Calculated properties

t-tellurium, manganese at an interstitial site (Mn_i) by HSE06 hybrid DFT → r_min(Mn–Te), charge state q = +2 2.78 Å, r_min(Mn–Te), charge state q = +1 2.66 Å
rhombohedral bismuth(III) telluride (space group R-3m), manganese at an interstitial site (Mn_i) by r²SCAN+rVV10 → r_min(Mn–Te), charge state q = +2 2.88 Å